## dissociation of adsorbed AlH(CH3)2 into Al(CH3)2* and H* on Al-terminated RuAl(100) bearing 2.5 acetylacetonate per nm², 1.61 nm² cell, acac: acetylacetonate
rev-vdW-DF2 results
remark: the barrier may be too high, as the path starts above the reactants' lowest state; the layer rearranges into a higher form than its reference, and a lower one may exist
TS Al···H distance (bond cleavage): 3.71 Å
ν_imag of the transition state (magnitude, slab frozen): 296 cm^-1
net Bader charge on the adsorbate in the activated complex: -0.41 e
ZPE correction to the forward barrier: -0.09 eV